rhombohedral MgAl2O4 [R3m, rhombohedral], -1.2% [11-20] uniaxial strain by mBEEF => theoretical minimum vertical band gap 5.872 eV
trigonal SnAs4Se7 [P-3m1, trigonal], +2.4% [11-20] uniaxial strain by hybrid DFT (HSE06) => theoretical minimum vertical band gap 0.526 eV
monoclinic Au4Ga4TeSe7 [Pm, monoclinic] by revPBE0 => theoretical minimum vertical band gap 2.660 eV
orthorhombic CaCu2ZrS4 [I222, orthorhombic], P = 3 GPa by hybrid DFT (HSE06) => theoretical minimum vertical band gap 1.339 eV, median of the optical transition energies 4.934 eV
tetragonal Bi2O2Se [I4/mmm, tetragonal] by DFT (r2SCAN) => theoretical minimum vertical band gap 1.772 eV
Ca2SnSe4 [Cmmm] by HSEsol => theoretical minimum vertical band gap 1.129 eV, median of the optical transition energies 5.871 eV
antifluorite Mg2Ge by hybrid DFT (HSE06) => theoretical minimum vertical band gap 1.768 eV, median of the optical transition energies 3.445 eV; vs experimental value: smallest direct gap 1.6 eV (fluorite, Γ15 to Γ1 transition, from optical spectra)
Tl3WO3F3 [R3], at 8 GPa by hybrid DFT (HSE06) => theoretical minimum vertical band gap 3.995 eV, directionally averaged hole effective mass (harmonic mean) 1.636 m₀
Ga4Al2PSb5 [R3], -3% biaxial strain in the (10-10) plane by r2SCANh => theoretical minimum vertical band gap 0.636 eV
corundum-type Mg4Ta2O9 [P-3c1], -1.5% biaxial strain in the (0001) plane by hybrid DFT (HSE06) => theoretical minimum vertical band gap 6.130 eV, strain-induced change in total energy 5.936 meV atom⁻¹, avg. in-plane stress (+ = tension) -5.841 GPa
C4H3OsO4P [Cc] by DFT-PBEsol => theoretical minimum vertical band gap 3.081 eV
8H-ZnS [P63mc, hexagonal], biaxially strained by +2.4% in the (11-20) plane, cell otherwise fixed by r2SCAN+D4 => theoretical minimum vertical band gap 2.347 eV; vs experimental value: unstrained ZnS (8H, P63mc): band gap 3.83 eV